{"compound": "MgLaAg2", "space_group": "P63/mmc", "system": "(10-10) surface, 12.5 Å film", "method": "PBEsol", "work function [eV]": 3.13}
{"compound": "orthorhombic ScWO4", "space_group": "Cmmm", "system": "(010) slab, 13.9 Å film", "method": "PBEsol", "E_surf [J m-2]": 0.65}
{"compound": "monoclinic ZrTi5N", "space_group": "Cm", "method": "r2SCAN", "V/N [Å3/atom]": 16.3}
{"compound": "monoclinic Y4SeS3Te2", "space_group": "C2", "method": "PET-OMAD-S (machine-learned potential)", "ΔEf [eV/atom]": -1.85}
{"compound": "tetragonal NpAsTe", "space_group": "P4/nmm", "system": "(100) slab, 8.1 Å film", "method": "PBEsol", "mean NN distance [Å]": 2.865, "extent of the slab's atomic coordinates along the surface normal [Å]": 6.709, "minimum nearest-neighbour distance [Å]": 2.692}
{"compound": "orthorhombic CaAg2", "space_group": "Imma", "system": "neutral calcium vacancy, 24-atom cell", "method": "HSE12", "DOS within ~0.4 eV of EF [states/eV per atom]": 0.301}
{"compound": "Na5LaW4O16", "space_group": "I41/a", "system": "Hg substituting for Na (6-fold site), 1 in 10", "method": "BEEF-vdW", "calculated largest spacing between adjacent energy levels near the Fermi level [eV]": 2.227, "calculated gap between the highest occupied and lowest unoccupied levels [eV]": 0.344}
{"compound": "rhombohedral Co2NiAl5", "space_group": "R-3m", "system": "substitutional copper impurity at the cobalt site, 25% Cu", "method": "r2SCAN", "DOS within ~0.4 eV of EF [states/eV per atom]": 0.600, "degree of spin polarisation around EF [%]": -44.38, "net magnetic moment of the simulation cell (spin only) [Bohr magnetons]": 6.273, "maximum local spin moment [Bohr magnetons]": 1.782}